{"compound": "monoclinic Sc₈MnZn₂", "space_group": "C2/m", "method": "r2SCAN", "electron occupation of the 3d subshell per scandium atom": 2.0, "DOS-weighted average of E − EF over occupied Sc 3d states [eV]": -1.25, "electron occupation of the 3d subshell per manganese atom": 5.6, "DOS-weighted average of E − EF over occupied Mn 3d states [eV]": -2.88, "electron occupation of the 3d subshell per zinc atom": 9.9, "DOS-weighted average of E − EF over occupied Zn 3d states [eV]": -7.34}
{"compound": "cubic NbVWRu", "space_group": "F4̄3m", "method": "r2SCAN", "electron occupation of the 4d subshell per ruthenium atom": 7.2, "DOS-weighted average of E − EF over occupied Ru 4d states [eV]": -3.37}